Simulation summary

Task: estimate the r2SCAN+rVV10 result for Ag3ThI2Cl6 (C2/m).
Answer: Th–Cl nearest-neighbor distance 2.69 angstrom, Ag–I nearest-neighbor distance 2.78 angstrom and Ag–Cl nearest-neighbor distance 2.80 angstrom

Task: estimate the r2SCAN meta-GGA result for FeCuSn4 (I4/mcm).
Answer: mean atomic volume 20.2 Å³ per atom

Q: What does r2SCAN meta-GGA give for Hf4AlSnN2 (P-6m2)?
A: The DOS(EF) is 0.33 per eV per atom.

Task: estimate the r2SCAN meta-GGA result for Sr2LaRh4Sn3 (P-4m2).
Answer: ε2^inter(0.5 eV) 49, ε2^inter(0.75 eV) 37, ε2^inter(1 eV) 29, ε2^inter(1.25 eV) 23, ε2^inter(1.5 eV) 20 and ε2^inter(2 eV) 15